First-principles data

Formula & Case & Theory & Remark & Result \\
\hline
p(2×2)-O/Ir(111) (0.25 ML, fcc hollow) & C atom (bonded to 3 H and Si; C-Si 1.91 Å) of intact adsorbed SiMe3(NHSiMe3), coverage 0.98 × 10¹⁴ cm⁻² & PBEsol ΔSCF on r2SCAN+rVV10 geometries & its lab check passed, but had no case like this & C 1s binding energy (referenced to the Fermi level, calibrated to one measured line) 283.01 eV \\
amorphous HfO2 with 6.7 OH per nm² & C atom (bonded to 2 H and 2 C) of intact adsorbed EtCOOH, coverage 0.84 per nm² & HSE06 ΔSCF on r2SCAN+rVV10 geometries & its lab check passed, but had no case like this; one small patch, and a learned potential made the glass & C 1s XPS peak position on a binding-energy scale zeroed at the adsorbate-free surface's vacuum level and calibrated with one measured line 290.64 eV \\
bare Mo(110) slab & C atom (in C3H9Si; bonded to 3 H and Si) of the adsorbed product of the step SiHMe3 → SiMe3* + H*, coverage 0.89 × 10¹⁴ cm⁻² & r2SCAN ΔSCF on r2SCAN+rVV10 geometries & its lab check passed, but had no case like this; the product may have lower forms & C 1s binding energy (referenced to the Fermi level, calibrated to one measured line) 283.82 eV \\
bare (110) face of RuAl & C atom (in C5H16NSi2; bonded to 3 H and Si; one of 5 alike) of reacted SiMe3(NHSiMe3) (split into C5H16NSi2 (on Ru) and CH3 (on Ru)), coverage 1.00 × 10¹⁴ cm⁻² & PBEsol ΔSCF on r2SCAN+rVV10 geometries & its lab check passed, but had no case like this; other products may be lower & C 1s binding energy (referenced to the Fermi level, calibrated to one measured line) 284.11 eV \\
bare TiN(100) & C atom (bonded to 2 O and C) of intact adsorbed acetic acid, coverage 0.86 per nm² & r2SCAN ΔSCF on r2SCAN+rVV10 geometries & its lab check passed, but had no case like this & C 1s binding energy (referenced to the Fermi level, calibrated to one measured line) 287.74 eV \\
bare Ru(0001) & C atom (in C5O5W; bonded to O and W; one of 3 alike) of reacted W(CO)6 (split into C5O5W (on Ru) and CO (on Ru)), coverage 0.99 per nm² & r2SCAN ΔSCF on r2SCAN+rVV10 geometries & its lab check passed, but had no case like this; other products may be lower & C 1s binding energy (referenced to the Fermi level, calibrated to one measured line) 285.68 eV \\
hydroxylated monoclinic ZrO$_{2}$($\bar{1}$11) surface (4.5 bridging OH/nm²) & C atom (bonded to 2 O and C) of intact adsorbed acetic acid, coverage 0.75 × 10¹⁴ cm⁻² & PBEsol ΔSCF on r2SCAN+rVV10 geometries & its lab check passed, but had no case like this; at best metastable, as a reacted form is lower; a bond of the surface opens; less sure, as electrons probably drifted into a level that the hole pulls down & C 1s XPS peak position on a binding-energy scale zeroed at the adsorbate-free surface's vacuum level and calibrated with one measured line 293.59 eV \\
Ge(100)-(2×1) with two H atoms per dimer, one at each end & C atom (in C9H24HfN3; bonded to 2 H, N and C; one of 3 alike) of the adsorbed product of the step Ge-H* + Hf(NEtMe)4 → Ge-Hf(NEtMe)3* + HNEtMe, coverage 0.78 × 10¹⁴ cm⁻² & HSE06 ΔSCF on r2SCAN+rVV10 geometries & its lab check passed, but had no case like this; the product may have lower forms & C 1s XPS peak position on a binding-energy scale zeroed at the adsorbate-free surface's vacuum level and calibrated with one measured line 290.63 eV \\
dehydrated a-SiO$_{2}$ (strained, exposed Si sites, 1.4 free OH nm⁻²) & C atom (bonded to 3 H and C) of intact adsorbed BuPO3H2, coverage 0.69 × 10¹⁴ cm⁻² & PBEsol ΔSCF on r2SCAN+rVV10 geometries & its lab check passed, but had no case like this; one small patch, and a learned potential made the glass; the surface is metastable, as it has a lower form; at best metastable, as a reacted form is lower & C 1s XPS peak position on a binding-energy scale zeroed at the adsorbate-free surface's vacuum level and calibrated with one measured line 290.81 eV \\
AlN(0001), with NH2 on three in four of the top Al atoms and NH3 on the rest & C atom (in CHF2; bonded to H and 2 F, and to N of the surface) of reacted CF2 (turned into CHF2 (with H from the slab, on N)), coverage 1.00 per nm² & HSE06 ΔSCF on r2SCAN+rVV10 geometries & its lab check passed, but had no case like this; the slab has an unscreened polarization field; the slab's own field lowers the top's lines by roughly 0.55 eV against the substrate's; other products may be lower & C 1s XPS peak position on a binding-energy scale zeroed at the adsorbate-free surface's vacuum level and calibrated with one measured line 293.98 eV \\
bare Si(100), with buckled dimers (p(2×2)) & C atom (in C2H6Al; bonded to 3 H and Al; one of 2 alike) of reacted AlMe3 (split into C2H6Al (on Si) and CH3 (on Si)), coverage 0.85 per nm² & r2SCAN ΔSCF on r2SCAN+rVV10 geometries & its lab check passed, but had no case like this; other products may be lower & C 1s XPS peak position on a binding-energy scale zeroed at the adsorbate-free surface's vacuum level and calibrated with one measured line 288.07 eV \\
gaseous 2,3-dimethyl-1,3-butadiene (dmbd) & C atom (bonded to 2 H and C; one of 2 alike), isolated molecule & r2SCAN ΔSCF on r2SCAN+rVV10 geometries & - & C 1s ionization potential (IP, relative to vacuum, aligned to one experimental line) 289.65 eV; C 1s BE shift from C with 4 bonded H neighbors in CH$_{4}$ vapor -1.20 eV; initial-state contribution to the carbon 1s chemical shift from carbon with 4 bonded hydrogen neighbours in CH$_{4}$ vapour 0.32 eV; core-hole screening part of the C 1s CLS relative to C coordinated to 4 H in an isolated CH$_{4}$ molecule -1.52 eV \\